Within DFT (LDA), intermetallic CaAgZn2Al (space group Imm2) is found to have a cell volume per atom of 18.4 A^3/atom. RuPSe (space group P21/c) (at 12 GPa) was studied in DFT-PBEsol, where its lowest Γ-point phonon frequency excluding acoustic modes (imaginary reported as negative) equals 137.3 cm-1. ordered Ge0.5Si1.5C3 (space group Cm) was studied in DFT-HSE06 (remark: without LO-TO splitting), where its maximum zone-center phonon frequency (no LO-TO splitting) equals 1096 cm-1. Within DFT-r2SCAN, intermetallic TaVMoIr (space group F-43m) is found to have a density of states within about 0.2 eV of the Fermi energy of 0.855 states/eV per atom, a mean Fermi speed of 3.210 10⁵ m/s, a directionally averaged bare plasma frequency of 4.109 eV and a ρ_0λ averaged over transport directions of 10.81 10⁻¹⁶ Ω m².